DFT results

* ZnSn₂Bi in R3m: r2SCAN+rVV10 mean net atomic charge of Zn from Bader analysis -0.06 e, mean net atomic charge of Sn from Bader analysis 0.08 e, mean net atomic charge of Bi from Bader analysis -0.10 e
* GdSn₂ in Cmcm: r2SCAN mean net atomic charge of Gd from Bader analysis 1.39 e, mean net atomic charge of Sn from Bader analysis -0.70 e
* RhPt7Bi2Sb2 in I4/mmm: r2SCAN mean net atomic charge of Rh from Bader analysis 0.34 e, mean net atomic charge of Pt from Bader analysis -0.47 e, mean net atomic charge of Bi from Bader analysis 0.68 e, mean net atomic charge of Sb from Bader analysis 0.79 e
* Pd₈Au₂S in P1̄: r2SCAN mean net atomic charge of Pd from Bader analysis 0.06 e, mean net atomic charge of Au from Bader analysis -0.17 e, mean net atomic charge of S from Bader analysis -0.14 e
* Zr₄CuSi in P4/mcc: r2SCAN mean net atomic charge of Zr from Bader analysis 0.75 e, mean net atomic charge of Cu from Bader analysis -1.36 e, mean net atomic charge of Si from Bader analysis -1.66 e
* Bi₂(SO₄)₃ in C2/c: r2SCAN mean net atomic charge of Bi from Bader analysis 2.23 e, mean net atomic charge of S from Bader analysis 4.09 e, mean net atomic charge of O from Bader analysis -1.39 e
* CsAgPu₂S₄ in Cmcm: r2SCAN+rVV10 mean net atomic charge of Cs from Bader analysis 0.79 e, mean net atomic charge of Ag from Bader analysis 0.29 e, mean net atomic charge of Pu from Bader analysis 1.81 e, mean net atomic charge of S from Bader analysis -1.18 e
* Cs3GeTe3 in C2/c: r2SCAN+rVV10 mean net atomic charge of Cs from Bader analysis 0.76 e, mean net atomic charge of Ge from Bader analysis 0.38 e, mean net atomic charge of Te from Bader analysis -0.89 e
* Cs₂Pd₃S₄ in Fmmm: r2SCAN+rVV10 mean net atomic charge of Cs from Bader analysis 0.81 e, mean net atomic charge of Pd from Bader analysis 0.28 e, mean net atomic charge of S from Bader analysis -0.61 e
* SrY₂Ni₉ in R3̄m: r2SCAN mean net atomic charge of Sr from Bader analysis 1.25 e, mean net atomic charge of Y from Bader analysis 1.55 e, mean net atomic charge of Ni from Bader analysis -0.48 e
* BaCu₂Ga in P6₃/mmc: r2SCAN mean net atomic charge of Ba from Bader analysis 1.16 e, mean net atomic charge of Cu from Bader analysis -0.43 e, mean net atomic charge of Ga from Bader analysis -0.31 e
* La₄AgGa₂ in R3̄m: r2SCAN mean net atomic charge of La from Bader analysis 1.14 e, mean net atomic charge of Ag from Bader analysis -1.03 e, mean net atomic charge of Ga from Bader analysis -1.76 e
* C₁₇H₁₃AgClN₃O₄S in P1̄: r2SCAN+rVV10 mean net atomic charge of Cl from Bader analysis -0.20 e
* BaZrSi₂O₇ in C2: r2SCAN mean net atomic charge of Ba from Bader analysis 1.63 e, mean net atomic charge of Zr from Bader analysis 2.75 e, mean net atomic charge of Si from Bader analysis 3.31 e, mean net atomic charge of O from Bader analysis -1.57 e
* C12H12Cl4Cu2N6 in C2/c: r2SCAN+rVV10 mean net atomic charge of Cu from Bader analysis 1.04 e, mean net atomic charge of C from Bader analysis 0.38 e, mean net atomic charge of N from Bader analysis -1.16 e, mean net atomic charge of H from Bader analysis 0.24 e, mean net atomic charge of Cl from Bader analysis -0.65 e
* Sr₂BiPuO₆ in C2/m: r2SCAN+U mean net atomic charge of Sr from Bader analysis 1.63 e, mean net atomic charge of Bi from Bader analysis 1.96 e, mean net atomic charge of Pu from Bader analysis 2.54 e, mean net atomic charge of O from Bader analysis -1.29 e
* TlS₃Br in P1̄: r2SCAN+rVV10 mean net atomic charge of Tl from Bader analysis 0.66 e, mean net atomic charge of S from Bader analysis -0.01 e, mean net atomic charge of Br from Bader analysis -0.64 e
* Sr₃Ca₂Au₂ in C2/m: r2SCAN mean net atomic charge of Sr from Bader analysis 1.09 e, mean net atomic charge of Ca from Bader analysis 0.96 e, mean net atomic charge of Au from Bader analysis -2.59 e
* RbNpSe₂ in R3̄m: r2SCAN+rVV10 mean net atomic charge of Rb from Bader analysis 0.79 e, mean net atomic charge of Np from Bader analysis 1.80 e, mean net atomic charge of Se from Bader analysis -1.29 e
* Ca₂Ni₂Zn in Immm: r2SCAN mean net atomic charge of Ca from Bader analysis 1.27 e, mean net atomic charge of Ni from Bader analysis -1.01 e, mean net atomic charge of Zn from Bader analysis -0.52 e
* Cs₂LiAuCl₆ in I4/mmm: r2SCAN+rVV10 mean net atomic charge of Cs from Bader analysis 0.88 e, mean net atomic charge of Li from Bader analysis 0.91 e, mean net atomic charge of Au from Bader analysis 0.87 e, mean net atomic charge of Cl from Bader analysis -0.59 e
* Y2NiCu in P21/m: r2SCAN mean net atomic charge of Y from Bader analysis 1.49 e, mean net atomic charge of Ni from Bader analysis -1.61 e, mean net atomic charge of Cu from Bader analysis -1.37 e
* V₃NiIr₂Ga₂Al in Amm2: r2SCAN mean net atomic charge of V from Bader analysis 1.09 e, mean net atomic charge of Ni from Bader analysis -1.42 e, mean net atomic charge of Ir from Bader analysis -1.83 e, mean net atomic charge of Ga from Bader analysis 0.04 e, mean net atomic charge of Al from Bader analysis 1.74 e
* EuCr₂As₂ in I4/mmm: r2SCAN mean net atomic charge of Eu from Bader analysis 1.42 e, mean net atomic charge of Cr from Bader analysis 0.68 e, mean net atomic charge of As from Bader analysis -1.39 e